Computed values

With r2SCAN on HSE06 geometries, we obtain for the sulfur–vacancy pair (S<sub>Si</sub>–V<sub>Si</sub>) in diamond cubic Si (charge -1, spin 1/2, about Cs symmetry, nucleus: S with 3 Si at 2.31 Å, part of the defect, 3.76 Å from the atom with the most spin) (remark: sensitive to the k-mesh) a quadrupole coupling eQVzz/h of ³³S of 23.2 MHz and a net spin on the atom (in its Voronoi cell) of 0.006 electrons.
Calculations on a sulfur-for-nitrogen substitution (S<sub>N</sub>) in β-Si<sub>3</sub>N<sub>4</sub> (charge -2, spin 1/2, on the N site with 3 Si at a mean 1.74 Å, about C1 symmetry, nucleus: S with 2 Si at 2.21 to 2.22 Å, part of the defect, 2.21 Å from the atom with the most spin) with DD-PBE0 on HSE06 geometries (remark: this charge is never the stable one) yield a quadrupole coupling eQVzz/h of ³³S of 13.8 MHz and a net spin on the atom (in its Voronoi cell) of 0.137 electrons.